DFT results

DFT-PBEsol predicts that TlAlPAs in P3m1 has a lattice constant a of 4.101 Å and a lattice constant c of 6.819 Å.
DFT-PBEsol gives N substituting for S in CdZnSSe in Pmm2 (1 in 8) a lattice constant a of 3.931 Å, a lattice constant b of 4.022 Å, a lattice constant c of 5.766 Å, a mean distance from the doped site to its 4 nearest neighbours of 2.055 Å and a change in volume per atom of -3.059 %.